Computed values

* Bi<sub>2</sub>ZnO<sub>4</sub> in No. 12: r²SCAN shifted to the HSE06 gap threshold energy for direct absorption of 1 per micrometer 4.01 eV, calculated blueshift of the absorption onset from the bandgap 1.01 eV, threshold energy for direct absorption of 10 per micrometer 4.42 eV, direct absorption coefficient at 589 nm 0.00 per μm, ideal PCE at 0.5 μm absorber thickness (direct transitions only) 0.3 %
* CuNb<sub>2</sub>O<sub>6</sub> in No. 2: r²SCAN shifted to the HSE06 gap threshold energy for direct absorption of 1 per micrometer 3.97 eV, calculated blueshift of the absorption onset from the bandgap 0.20 eV, threshold energy for direct absorption of 10 per micrometer 4.03 eV, direct absorption coefficient at 589 nm 0.00 per μm, ideal PCE at 0.5 μm absorber thickness (direct transitions only) 0.0 %
* MgAl<sub>2</sub>Se<sub>4</sub> in No. 111: r²SCAN+rVV10 shifted to the HSE06 gap threshold energy for direct absorption of 1 per micrometer 3.32 eV, calculated blueshift of the absorption onset from the bandgap 0.19 eV, threshold energy for direct absorption of 10 per micrometer 4.56 eV, direct absorption coefficient at 589 nm 0.00 per μm, ideal PCE at 0.5 μm absorber thickness (direct transitions only) 1.9 %
* Nd<sub>2</sub>O<sub>2</sub>(CO<sub>3</sub>) in No. 63: r²SCAN shifted to the HSE06 gap (remark: 4f levels left out) threshold energy for direct absorption of 1 per micrometer 5.98 eV, calculated blueshift of the absorption onset from the bandgap 0.44 eV, threshold energy for direct absorption of 10 per micrometer 6.77 eV, direct absorption coefficient at 589 nm 0.00 per μm, ideal PCE at 0.5 μm absorber thickness (direct transitions only) 0.0 %
* ZnAl<sub>2</sub>S<sub>4</sub> in No. 121: r²SCAN shifted to the HSE06 gap threshold energy for direct absorption of 1 per micrometer 4.34 eV, calculated blueshift of the absorption onset from the bandgap 0.27 eV, threshold energy for direct absorption of 10 per micrometer 5.24 eV, direct absorption coefficient at 589 nm 0.00 per μm, ideal PCE at 0.5 μm absorber thickness (direct transitions only) 0.0 %
* monoclinic SrAl<sub>2</sub>Si<sub>2</sub>O<sub>8</sub> in No. 15: r²SCAN shifted to the HSE06 gap threshold energy for direct absorption of 1 per micrometer 7.36 eV, calculated blueshift of the absorption onset from the bandgap 0.82 eV, threshold energy for direct absorption of 10 per micrometer 8.23 eV, direct absorption coefficient at 589 nm 0.00 per μm, ideal PCE at 0.5 μm absorber thickness (direct transitions only) 0.0 %
* MgInF<sub>5</sub> in No. 15: r²SCAN shifted to the HSE06 gap threshold energy for direct absorption of 1 per micrometer 7.33 eV, calculated blueshift of the absorption onset from the bandgap 0.26 eV, threshold energy for direct absorption of 10 per micrometer 8.04 eV, direct absorption coefficient at 589 nm 0.00 per μm, ideal PCE at 0.5 μm absorber thickness (direct transitions only) 0.0 %
* Mg<sub>2</sub>CrTa<sub>2</sub>O<sub>8</sub> in No. 2: r²SCAN+U shifted to the HSE06 gap threshold energy for direct absorption of 1 per micrometer 2.85 eV, calculated blueshift of the absorption onset from the bandgap 0.04 eV, threshold energy for direct absorption of 10 per micrometer 3.52 eV, direct absorption coefficient at 589 nm 0.00 per μm, ideal PCE at 0.5 μm absorber thickness (direct transitions only) 4.7 %
* C<sub>3</sub>H<sub>12</sub>BN in No. 14: r²SCAN+rVV10 shifted to the HSE06 gap threshold energy for direct absorption of 1 per micrometer 7.86 eV, calculated blueshift of the absorption onset from the bandgap 0.23 eV, threshold energy for direct absorption of 10 per micrometer 8.20 eV, direct absorption coefficient at 589 nm 0.00 per μm, ideal PCE at 0.5 μm absorber thickness (direct transitions only) 0.0 %
* C<sub>22</sub>H<sub>24</sub>CuN<sub>6</sub>O<sub>10</sub> in No. 2: r²SCAN+rVV10 shifted to the HSE06 gap threshold energy for direct absorption of 1 per micrometer 4.74 eV, calculated blueshift of the absorption onset from the bandgap 0.64 eV, threshold energy for direct absorption of 10 per micrometer 5.18 eV, direct absorption coefficient at 589 nm 0.00 per μm, ideal PCE at 0.5 μm absorber thickness (direct transitions only) 0.0 %
* C<sub>4</sub>H<sub>14</sub>Cl<sub>2</sub>N<sub>2</sub>O<sub>6</sub>Zn in No. 15: r²SCAN+rVV10 shifted to the HSE06 gap threshold energy for direct absorption of 1 per micrometer 6.26 eV, calculated blueshift of the absorption onset from the bandgap 0.10 eV, threshold energy for direct absorption of 10 per micrometer 7.08 eV, direct absorption coefficient at 589 nm 0.00 per μm, ideal PCE at 0.5 μm absorber thickness (direct transitions only) 0.0 %
* Rb<sub>2</sub>Na<sub>2</sub>ThS<sub>4</sub> in No. 12: r²SCAN+rVV10 shifted to the HSE06 gap threshold energy for direct absorption of 1 per micrometer 3.85 eV, calculated blueshift of the absorption onset from the bandgap 0.27 eV, threshold energy for direct absorption of 10 per micrometer 4.19 eV, direct absorption coefficient at 589 nm 0.00 per μm, ideal PCE at 0.5 μm absorber thickness (direct transitions only) 0.3 %